DFT-HSE06 gives C₁₃H₄O₂S₅ [P-1, No. 2] a calculated energy gap of 1.4 eV.
DFT-HSE06 predicts that CoSnP₂O₈ [P2₁/m, No. 11] has a calculated energy gap of 3.5 eV.
DFT-HSE06 gives the thallium strontium niobium oxide Tl₂SrNb₂O₇ [C2/m, No. 12] a calculated energy gap of 2.5 eV.
DFT-HSE06 gives the chromium titanium selenide CrTi₃Se₆ [R-3, No. 148] a calculated energy gap of 0.2 eV.
DFT-HSE06 gives the barium manganese oxide BaMn₃O₆ [C2/m, No. 12] a calculated energy gap of 0.0 eV.
DFT-HSE06 predicts that the iron palladium bromide FePdBr₄ [I-4, No. 82] has a calculated energy gap of 2.3 eV.
DFT-HSE06 predicts that CdUF6 [Fm-3m] has a calculated energy gap of 3.5 eV.
DFT-HSE06 gives the mercury tin sulfide HgSnS [Cmcm, No. 63] a calculated energy gap of 0.0 eV.
DFT-r2SCAN predicts that BaYMgNbO6 [P1] has a calculated energy gap of 4.0 eV.
DFT-HSE06 gives the tin tantalum vanadium oxide SnTaV₂O₈ [Cmmm, No. 65] a calculated energy gap of 0.7 eV.
DFT-HSE06 predicts that VFrP₂S₇ [C2, No. 5] has a calculated energy gap of 2.4 eV.
DFT-HSE06 predicts that K3Np3SnS8 [R-3m] has a calculated energy gap of 0.0 eV.
r2SCAN+rVV10 gives RaHBr [P4/nmm, No. 129] a calculated energy gap of 3.7 eV.
GW (G0W0 from r2SCAN) predicts that VP₂O₇ [P2₁, No. 4] has a calculated energy gap of 2.0 eV.
GW (G0W0 from r2SCAN) predicts that MgHg3S4 [P-43m] has a calculated energy gap of 1.5 eV.
DFT-r2SCAN predicts that the Sr-Ir-Cu-Sn compound Sr₂Ir₃CuSn₄ [P-4m2, No. 115] has a calculated energy gap of 0.0 eV.